Simulation summary

crystal, symmetry, method, remark, energy relative to the Aem2 structure [meV/atom]
cubic zinc indium selenide (ZnIn2Se4), "Fd-3m, #227", DFT (PBE), doubtful: it includes the strain energy of another functional's geometry, 51.7